Calculated properties

Fluorine replacing oxygen in ZnSrO2 in #152 (site fraction 1/18) was studied in r²SCAN, where its substitution energy equals 0.42 eV. A (100) slab of Nb2BaO6 in #55 (t_film = 6.1 Å) was studied in r2SCAN+D3(BJ)-ATM, where its ionization potential equals 5.99 eV. Within PBEsol, a (010) slab of SnNb in #63 (t_film = 10.2 Å) is found to have a surface energy of 1.27 J/m2. A neutral copper-on-tin antisite defect in SnCuPd in #139 (relative to the pure elements, supercell of 30 atoms) was studied in HSE06 (remark: doubtful: it includes the strain energy of another functional's geometry), where its formation energy equals 1.24 eV. Arsenic replacing germanium in stannite ZnCu2GeS4 in #121 (site fraction 1/5) was studied in r²SCAN, where its net spin moment of the cell equals 1 μB and its largest spin moment on one atom equals 0.118 μB. Zinc replacing magnesium in PtIrScMg in #99 (site fraction 1/8) was studied in r2SCAN+SOC, where its density of states within about 0.4 eV of the Fermi level equals 0.228 states/eV per atom. Within PBEsol, the (100) surface of SrMgZnGe2 in I-4m2 (10.9 Å film) is found to have a surface energy of 0.92 J/m2. Within r²SCAN, a (100) slab of CuNiPtTa in #119 (t_film = 5.7 Å) is found to have a work function of 4.81 eV. Sulfur replacing phosphorus (next to 1 Al and 3 Ga) in Al2GaPAs2 in #156 (site fraction 1/8) was studied in HSE06, where its calculated gap between filled and empty levels equals 0.000 eV. Rh4Co4Ru in #8 was studied in MACE-MPA-0 (machine-learned potential), where its formation energy equals 0.09 eV/atom. A neutral strontium vacancy in SrB2PbO6 in #148 (relative to the pure elements, supercell of 40 atoms) was studied in vdW-DF-cx (remark: doubtful: it includes the strain energy of another functional's geometry), where its formation energy equals 10.90 eV. Within r²SCAN, RbAgSiF6 in P312 is found to have a lattice constant a of 5.775 Å and a lattice constant c of 5.312 Å. Within HSE06, a neutral Sc vacancy (next to 8 Mg and 4 Sc) in Mg3Sc4Hf in P4/mmm (32-atom cell, from the pure elements) (remark: doubtful: it includes the strain energy of another functional's geometry) is found to have a formation energy of 1.43 eV. A neutral manganese vacancy in BiPd5Mn in #123 (relative to the pure elements, supercell of 28 atoms) was studied in r²SCAN (remark: doubtful: it includes the strain energy of another functional's geometry), where its formation energy equals 2.73 eV. Within SevenNet-l3i5 (machine-learned potential), RhRb2F6 in #164 is found to have a volume of 17.6 Å³/atom. Within HSE06, titanium replacing hafnium in Zr6HfSc in #38 (site fraction 1/4) is found to have a substitution energy of 0.28 eV.